Simulation summary

[PBEsol+D3(BJ)] tetragonal LiBeP (space group P4/nmm, tetragonal), +1.5% uniaxial strain parallel to [001]: mh* (harmonic average over directions) = 0.345 m_e, elastic strain energy = 0.949 meV atom⁻¹, uniaxial tensile stress (negative in compression) = 1.832 GPa
[HSE06] SiGeN2 (space group Pmn21): mh* (harmonic average over directions) = 0.362 m_e, excess enthalpy over a mechanical mixture of Pnnm SiN and Pnnm GeN = -14.47 meV atom⁻¹
[PBEsol] cubic LiTaIrGa (space group F-43m, cubic): mh* (harmonic average over directions) = 0.294 m_e, Voigt–Reuss–Hill shear modulus = 92.61 GPa, Young's modulus (Voigt–Reuss–Hill average) = 239.9 GPa, elastic stiffness coefficient c11 = 262.4 GPa, elastic stiffness coefficient c12 = 161.4 GPa
[r2SCAN] rhombohedral ordered Sr0.5Ca0.5S (space group R-3m, rhombohedral): mh* (harmonic average over directions) = 0.544 m_e
[optB88-vdW] tetragonal Cu2ZnHfSe4 (space group I-42m, tetragonal) (remark: doubtful): mh* (harmonic average over directions) = 1.542 m_e
[BLYP] monoclinic LuAlSi2O7 (space group C2, monoclinic) (remark: doubtful): mh* (harmonic average over directions) = 2.916 m_e
[PBEsol] monoclinic Li2YBiTe4 (space group P2/m, monoclinic): mh* (harmonic average over directions) = 0.257 m_e, Voigt–Reuss–Hill shear modulus = 20.78 GPa, Young's modulus (Voigt–Reuss–Hill average) = 52.01 GPa, ν_VRH = 0.251, isotropic aggregate VP = 3.208 km/s
[TM] Sn5SSe3Te (space group R3m) (remark: doubtful: the gap is so narrow that the bands may be inverted): mh* (harmonic average over directions) = 0.317 m_e
[PBEsol] hexagonal GdCuO2 (space group P63/mmc, hexagonal): mh* (harmonic average over directions) = 1.250 m_e, Voigt–Reuss–Hill shear modulus = 31.28 GPa, Young's modulus (Voigt–Reuss–Hill average) = 86.50 GPa, elastic stiffness coefficient c11 = 178.8 GPa, elastic stiffness coefficient c12 = 70.25 GPa, elastic stiffness coefficient c13 = 93.21 GPa
[LDA] triclinic PdPtTe2O6 (space group P-1, triclinic): mh* (harmonic average over directions) = 1.434 m_e
[r2SCAN] rhombohedral ordered AlP0.8As0.2 (space group R3m, rhombohedral): mh* (harmonic average over directions) = 0.390 m_e
[BEEF-vdW] HfPt2S4Se2 (space group P-3m1) (remark: doubtful: it relaxed to a cell whose proportions differ from the given one's by over 8%): mh* (harmonic average over directions) = 1.815 m_e, Voigt–Reuss–Hill shear modulus = 16.33 GPa, Young's modulus (Voigt–Reuss–Hill average) = 40.63 GPa, elastic stiffness coefficient c11 = 128.3 GPa, elastic stiffness coefficient c12 = 31.52 GPa
[PBEsol] monoclinic Li5InO4 (space group C2/m, monoclinic): mh* (harmonic average over directions) = 1.027 m_e, Voigt–Reuss–Hill shear modulus = 33.85 GPa, Young's modulus (Voigt–Reuss–Hill average) = 88.27 GPa, ν_VRH = 0.304, isotropic aggregate VP = 5.999 km/s
[PBEsol] CsLuO2 (space group P63/mmc): mh* (harmonic average over directions) = 1.067 m_e, Voigt–Reuss–Hill shear modulus = 48.38 GPa, Young's modulus (Voigt–Reuss–Hill average) = 123.6 GPa, elastic stiffness coefficient c11 = 202.6 GPa, elastic stiffness coefficient c12 = 57.94 GPa
[PBEsol+D3(BJ)] Hg3SbI3 (space group Pm): mh* (harmonic average over directions) = 0.070 m_e
[rev-vdW-DF2] monoclinic Ge2STeSe2 (space group Cm, monoclinic) (remark: doubtful: the gap is so narrow that the bands may be inverted): mh* (harmonic average over directions) = 1.445 m_e
[r2SCAN] orthorhombic In2VAsO8 (space group Amm2, orthorhombic) (remark: doubtful): mh* (harmonic average over directions) = 2.095 m_e
[HISS+SOC] monoclinic La4SeS3Cl4 (space group Pm, monoclinic): mh* (harmonic average over directions) = 0.742 m_e, excess enthalpy over a mechanical mixture of Pnma LaSeCl and Pnma LaSCl = 3.721 meV atom⁻¹
[TASK] orthorhombic YIn2AlN4 (space group Cmmm, orthorhombic) (remark: doubtful): mh* (harmonic average over directions) = 0.450 m_e
[mBJ] rhombohedral SnGe4SiN8 (space group R3m, rhombohedral): mh* (harmonic average over directions) = 0.859 m_e
[SG4] tetragonal In2AlP2As (space group I-4m2, tetragonal): mh* (harmonic average over directions) = 0.165 m_e, Voigt–Reuss–Hill shear modulus = 32.21 GPa, Young's modulus (Voigt–Reuss–Hill average) = 83.81 GPa, elastic stiffness coefficient c11 = 122.3 GPa, elastic stiffness coefficient c12 = 34.57 GPa
[AK13] SnPbSSe (space group Cm): mh* (harmonic average over directions) = 0.205 m_e
[LDA] Ga3AlNP3 (space group Pmm2): mh* (harmonic average over directions) = 0.255 m_e
[PBEsol] tetragonal CsRbCa2Sb2 (space group P4mm, tetragonal) (remark: doubtful): mh* (harmonic average over directions) = 0.947 m_e
[SCAN+rVV10] cubic Li2AuI (space group Fm-3m, cubic): mh* (harmonic average over directions) = 0.137 m_e
[r2SCAN] triclinic Ba4Si2Se3S5 (space group P1, triclinic) (remark: doubtful): mh* (harmonic average over directions) = 0.580 m_e
[r2SCAN] monoclinic Sc2In2AlN5 (space group C2/m, monoclinic): mh* (harmonic average over directions) = 0.723 m_e
[HSE06+D3(BJ)] monoclinic Ca2CdBr6 (space group C2/m, monoclinic): mh* (harmonic average over directions) = 0.828 m_e, Voigt–Reuss–Hill shear modulus = 10.05 GPa, Young's modulus (Voigt–Reuss–Hill average) = 25.79 GPa, Γ-point frequency of the computational cell's topmost phonon branch = 245.9 cm-1, ν_VRH = 0.283
[LDA] rhombohedral HgSc4Sb4S (space group R3m, rhombohedral): mh* (harmonic average over directions) = 0.959 m_e
[PBEsol] IrBiTe (space group Pca21) (remark: doubtful): mh* (harmonic average over directions) = 0.245 m_e
[r2SCAN-L] tetragonal Cs5AgBr4 (space group I4/mmm, tetragonal): mh* (harmonic average over directions) = 0.753 m_e
[WC] hexagonal NaAgTe (space group P63/mmc, hexagonal) (remark: doubtful: the gap is so narrow that the bands may be inverted): mh* (harmonic average over directions) = 0.062 m_e